First-principles data

trigonal LaNiZn [P31m], Fe$_{\mathrm{Ni}}$ center (6-fold site), 1 out of 9
functional: AM05
remark: doubtful: it includes the strain energy of another functional's geometry
substitution energy E$_{sub}$: 1.16 eV

C54-titanium disilicide(100) slab, 6.0 Å thick
functional: DFT-PBE
⟨d$_{NN}$⟩: 2.492 angstrom
z$_{max}$ − z$_{min}$ of the slab's atomic positions: 4.765 angstrom
shortest interatomic distance: 2.457 angstrom

trigonal InAlNSb(11$\bar{2}$0) slab [P3m1], 5.8 Å thick
functional: DFT-PBEsol
work function Φ: 4.77 eV

SnSi5C6 [P3m1], neutral Si vacancy (site 3 of 5), 48-atom cell
functional: DFT-PBEsol
computed E$_{gap}$ (HOMO-LUMO): 0.000 eV

β-lead(II) oxide [Pbcm], free-standing 2D crystal, 2-layer slab
functional: PBE+D3(BJ)
CBM depth below vacuum: 2.30 eV

TaW2Ru9 [P-3m1]
functional: DFT-PBE
remark: doubtful: it includes the strain energy of another functional's geometry
formation energy: -0.07 eV atom⁻¹

orthorhombic chromium tantalate [Cmmm], Hf$_{\mathrm{Ta}}$ center, 1 out of 4
functional: DFT-PBE
remark: doubtful
substitution energy E$_{sub}$: -1.43 eV

monoclinic CdSn$_{5}$O$_{6}$ [Pm]
functional: r2SCAN+rVV10
density of states within about 0.4 eV of the Fermi energy: 0.082 states/eV per atom

rhombohedral GeCSi$_{6}$ [R3], Sb$_{\mathrm{Ge}}$ center, 1 out of 4
functional: DFT-PBEsol
remark: doubtful: it includes the strain energy of another functional's geometry
substitution energy E$_{sub}$: 1.25 eV

trigonal TaSi$_{3}$C$_{4}$(11$\bar{2}$0) slab [P3m1], 4.7 Å thick
functional: DFT-PBE
density of states within about 0.2 eV of the Fermi energy: 0.120 states/eV per atom

A15 V$_{3}$As [Pm$\bar{3}$n]
functional: rev-vdW-DF2
computed E$_{gap}$: 0.00 eV
experiment: band gap = 0 eV (A15, a metal, no gap)

monoclinic PdSeS [P2$_{1}$/c]
functional: MACE-MPA-0 (machine-learned potential)
remark: doubtful: it relaxed to a cell whose proportions differ from the given one's by over 8%
Voigt–Reuss–Hill shear modulus: 19.20 GPa
E$_{VRH}$: 47.79 GPa
Poisson's ratio from the Hill-averaged bulk and shear moduli: 0.245
longitudinal sound velocity v$_{l}$ (polycrystalline): 3.322 km s⁻¹
aggregate shear-wave velocity V$_{S}$: 1.932 km s⁻¹
Debye temperature from elastic constants: 223.1 K